Computed values

r2SCAN predicts that Ca2Pt4ZnSn3 (P-4m2) has a worst-axis ρ0λ of 32.4 ×10⁻¹⁶ Ω m².
r2SCAN gives TbCd3 (No. 63) a worst-axis ρ0λ of 20.9 ×10⁻¹⁶ Ω m².
r2SCAN predicts that Sr2Au4Ga3Sn (No. 115) has a worst-axis ρ0λ of 49.4 ×10⁻¹⁶ Ω m².
r2SCAN gives SrMgSn3 (No. 119) a worst-axis ρ0λ of 36.2 ×10⁻¹⁶ Ω m².
r2SCAN gives NbWMo (No. 42) a worst-axis ρ0λ of 9.05 ×10⁻¹⁶ Ω m².
r2SCAN predicts that Ti5VAu2 (No. 115) has a worst-axis ρ0λ of 35.9 ×10⁻¹⁶ Ω m².
r2SCAN predicts that HfPd14Cu (P4/mmm) has a worst-axis ρ0λ of 12.5 ×10⁻¹⁶ Ω m².
r2SCAN gives V12NiSn3 (Pmmm) a worst-axis ρ0λ of 35.7 ×10⁻¹⁶ Ω m².